EAM (force field) run on A15 Ta3Au in Pm-3n, #223, +2.4% uniaxial strain along [110], other dimensions held finished: energy relative to the unstrained cell = 8.195 meV/atom, uniaxial stress, positive in tension = 5.763 GPa
PET-OMat-S (machine-learned potential) run on monoclinic SnPb2STe2 in C2/m, #12, C2/m order finished: volume = 31.8 Å³ per atom